Simulation summary

ordered Sn$_{0.125}$Si$_{0.875}$ (R3m) (on the lattice of GeSi7) was studied in LDA, where its DOS within ~0.2 eV of E$_{F}$ equals 0.083 states/eV per atom.
A 2D form of NbOS was studied in PBE, where its DOS within ~0.2 eV of E$_{F}$ equals 1.207 states/eV per atom.
FeNiB$_{2}$ (Pmc2$_{1}$) (+1.5% shear strain between [001] and [010]) was studied in PBEsol (remark: doubtful), where its DOS within ~0.2 eV of E$_{F}$ equals 0.228 states/eV per atom.
Within PBE, a 2D form of MoReS$_{2}$Se$_{2}$ is found to have a DOS within ~0.2 eV of E$_{F}$ of 0.524 states/eV per atom.